First-principles data

DFT (r2SCAN) run on As4Ga4HgS [R3m, rhombohedral] finished: energy above hull = 13 meV/atom, cohesive energy = 3.05 eV/atom, density = 5.78 g/cm³, formation energy with spin-orbit coupling = -0.428 eV/atom
HSE06 + SOC run on GeInO3 [C2/c, monoclinic], electrons finished: highest power factor over relaxation time (300 K) = 9.0 ×10¹⁰ W/(m K² s), highest power factor over relaxation time (600 K) = 21 ×10¹⁰ W/(m K² s), highest power factor over relaxation time (900 K) = 30 ×10¹⁰ W/(m K² s)
DFT (r2SCAN) run on BeN2Sn [Pna2_1, orthorhombic], at 300 K finished: frequency below which heat is carried in 100 nm grains (50%) = 103 cm-1, frequency below which heat is carried in 100 nm grains (90%) = 207 cm-1
DFT (r2SCAN) run on N4WZn3 [I-42m, tetragonal] finished: elastic constant (C11) = 226 GPa, elastic constant (C12) = 130 GPa, elastic constant (C13) = 134 GPa, elastic constant (C33) = 221 GPa, elastic constant (C44) = 87.8 GPa, elastic constant (C66) = 90.7 GPa
DFT (r2SCAN) run on AlCaCu4 [Cmmm, orthorhombic] finished: plasma energy (a) = 5.6 eV, plasma energy (b) = 7.1 eV, plasma energy (c) = 7.7 eV
DFT (r2SCAN) run on alpha-AsBiO4 finished: electronic permittivity = 4.55, ionic permittivity = 37.8, refractive index = 2.13, birefringence = 0.074, reflectance below the gap = 0.131, electronic polarisability = 10.5 Å³ per formula unit; vs expt.: refractive index = 2.2 (rooseveltite, at 589 nm)
DFT (r2SCAN) run on HoNbO6Sr2 [P2_1/c, monoclinic], at 300 K finished: median free path (heat carriers) = 20 nm, median speed (heat carriers) = 2.8 km/s, median lifetime (heat carriers) = 6.8 ps
r2SCAN and r2SCAN+rVV10 run on Al2AsSb [P-4m2, tetragonal] finished: electronic permittivity = 9.36, ionic permittivity = 1.70, refractive index = 3.06, birefringence = 0.034, reflectance below the gap = 0.257, electronic polarisability = 18.2 Å³ per formula unit